Calculated properties

Al7Au4Ga (P-43m) by DFT (PBE) -> bulk modulus B 102 GPa
Al2As2GaIn3Sb4 (Cm) by MACE-MPA-0 (machine-learned potential) -> bulk modulus B 48 GPa
CoCu4 (C2/m) by MACE-MPA-0 (machine-learned potential) -> bulk modulus B 140 GPa
AlN3ScY (P3m1) by PET-MAD-S 1.6 (machine-learned potential) -> bulk modulus B 189 GPa
C3NbTa2 (P-3m1) by PET-OMAD-S (machine-learned potential) -> bulk modulus B 295 GPa
FeNi2Pt (Pmmm) by EAM (force field) -> bulk modulus B 188 GPa
FeCoNiAl (P4mm) by PET-OMat-S (machine-learned potential) -> bulk modulus B 160 GPa
SeTeZn2 (P3m1) by PET-MAD-S 1.6+D3(BJ) (machine-learned potential) -> bulk modulus B 56 GPa
Cd10Hg2SSeTe10 (P1) by Stillinger-Weber (force field) -> bulk modulus B 45 GPa
Na2O4SnZn (C2/m) by DFT (PBEsol) -> bulk modulus B 109 GPa
Ge2SiSn (P-4m2) by DFT (r2SCAN) -> bulk modulus B 67 GPa
ReW6 (C2/m) by DFT (PBEsol) -> bulk modulus B 332 GPa
GaO3Sc (C2/m) by SevenNet-l3i5 (machine-learned potential) -> bulk modulus B 144 GPa
OZn (F-43m) by DFT (PBEsol) -> bulk modulus B 145 GPa [expt.: OZn (wurtzite, P63mc): bulk modulus 142.4 GPa]
Ga6P3Sb2As (Pm) by MACE-MPA-0 (machine-learned potential) -> bulk modulus B 62 GPa
CGeMn2Y (Cmcm) by DFT (PBEsol) -> bulk modulus B 157 GPa
Fe2NiPt (Pmmm) by SevenNet-l3i5 (machine-learned potential) (remark: doubtful: it relaxed to a cell whose proportions differ from the given one's by over 8%) -> bulk modulus B 169 GPa
Co2MoSi3Ti2 (Cmcm) by SevenNet-l3i5 (machine-learned potential) -> bulk modulus B 197 GPa
As5Ga3In2 (C2) by PET-OMat-S (machine-learned potential) -> bulk modulus B 54 GPa
Lu4IrCuZn2 (R-3m) by DFT (PBEsol) -> bulk modulus B 95 GPa
LiNa2Te3Tl (P4/mmm) by DFT (PBE) -> bulk modulus B 23 GPa
AuNi2 (C2/m) by MACE-MPA-0 (machine-learned potential) -> bulk modulus B 157 GPa
Al5As2In3P6 (C2) by DFT (PBE) -> bulk modulus B 70 GPa
AlN3Sc2 (C2/m) by MACE-MPA-0 (machine-learned potential) -> bulk modulus B 218 GPa